r2SCAN meta-GGA gives Y6C2NO3 (C2/m, #12) (at 4 GPa) (remark: without LO-TO splitting) a highest-frequency Γ mode without LO–TO splitting of 577 cm⁻¹. r2SCAN meta-GGA predicts that Al3InP4 (P3m1, #156) (+2.25% shear strain between [0001] and [1-100]) has an energy relative to the unstrained structure of 1.260 meV per atom and a shearing stress (τ) of 0.824 GPa. r2SCAN meta-GGA gives Hg4MgO5 (I-4, #82) a mass per unit volume of 9.217 g/cm³, a mean nearest-neighbor separation of 2.110 Å, a unit cell dimension a of 7.984 Å, a c lattice constant of 5.125 Å and an average distance from Hg to its 4 nearest neighbors of 2.263 Å. HSE06 hybrid DFT gives Ga2IrBa (R-3m, #166) a near-Fermi-level density of states (DOS, window half-width ≈ 0.2 eV) of 0.563 states/eV per atom and an average band velocity magnitude at E_F of 5.569 10⁵ m/s. AM05 gives BaCaNi2Ru2Ge4 (C222) a near-Fermi-level density of states (DOS, window half-width ≈ 0.2 eV) of 0.425 states/eV per atom. HSE06 hybrid DFT gives AlGa3P3Sb (R3m, #160) a computed band gap E_g of 0.65 eV. MACE-MPA-0+D3(BJ) (machine-learned potential) predicts that LaK2RbBr6 (R3, #146) (-0.5% biaxial strain in the (0001) plane) has a volume per atom of 40.7 A^3/atom. DFT (PBEsol) gives Rh6AlSi4 (P-6m2, #187) an elastic constant C33 of 268.9 GPa, an elastic constant C44 of 95.27 GPa, a Hill-averaged Poisson ratio of 0.349, a polycrystalline longitudinal elastic wave velocity v_l of 6.247 km s⁻¹, a transverse sound velocity v_t of the polycrystalline aggregate of 3.009 km s⁻¹ and a θ_D^el of 420.5 K.